Simulation summary

When an isolated pair of neutral Si and Rh atoms (lowest electronic state found, spin-unrestricted) is calculated with scalar-relativistic r2SCAN, the number of unpaired electrons (n<sub>α</sub> − n<sub>β</sub>) at r = 1.8 Å is 1 and the number of unpaired electrons (n<sub>α</sub> − n<sub>β</sub>) at r = 2 Å is 1.

We ran ωB97M-V/SMD//B3LYP-D4 on the aqueous reaction H2O2 + H16OSi10 (SMILES O[SiH]1[SiH]2[SiH2][SiH]3[SiH2][SiH]([SiH2]2)[SiH2][SiH]1[SiH2]3) → H2O + H16O2Si10 (SMILES O[Si]1(O)[SiH]2[SiH2][SiH]3[SiH2][SiH]([SiH2]2)[SiH2][SiH]1[SiH2]3) (purely implicit solvation in pure water, undissociated molecules at 1 M) (remark: checked against only a few measurements) and found that its ΔG<sub>rxn</sub> at 25 °C is -432.5 kJ/mol and its electronic reaction energy is -449.6 kJ/mol.